Simulation summary

Q: What does GGA-PBEsol give for Gd₃Pt₂In₃ (P6̄2m)?
A: The net magnetic moment μ is 2.66 μ_B/atom.

Q: What does WC give for CsCl-type cobalt monosilicide (Pm3̄m) (-1.5% isotropic strain within the (001) plane)?
A: The net magnetic moment μ is 0.25 μ_B/atom.

Q: What does r²SCAN give for Mn₂Hg₂OF₆ (Fd3̄m)?
A: The net magnetic moment μ is 0.88 μ_B/atom.

Q: What does HSEsol give for MnAl (P4/mmm) (spins up-up-down)?
A: The net magnetic moment μ is 0.42 μ_B/atom.

Q: What does LDA give for Ti₂Co₃Al (P4/mmm) (-2.25% isotropic strain within the (001) plane) (remark: doubtful)?
A: The net magnetic moment μ is 0.00 μ_B/atom.

Q: What does GGA-PBEsol give for CrAs2 (Pa-3)?
A: The net magnetic moment μ is 0.86 μ_B/atom.

Q: What does GGA-PBEsol give for CrAg₅ (Cmmm)?
A: The net magnetic moment μ is 0.72 μ_B/atom.

Task: estimate the TASK result for chromium monocarbide (I4₁/amd) (constrained to the CrB lattice) (remark: doubtful: a control may not isolate what it is meant to, or may not be quite as described).
Answer: net magnetic moment μ 0.96 μ_B/atom

Task: estimate the GGA-PBEsol result for V₃CoGaTe₈ (R3m) (remark: doubtful: the cell's symmetry or starting geometry may have kept it from a lower structure).
Answer: net magnetic moment μ 0.37 μ_B/atom

Q: What does r²SCAN give for Ru₅Ir₂Si₂Ge₂ (P3m1)?
A: The net magnetic moment μ is 0.18 μ_B/atom.

Task: estimate the rev-vdW-DF2 result for Sn2V2SSe7 (P3m1) (on the lattice of Ti2V2SSe7).
Answer: net magnetic moment μ 0.11 μ_B/atom

Q: What does LAK give for Ti₄CrMoCo₂ (P4/mmm)?
A: The net magnetic moment μ is 0.43 μ_B/atom.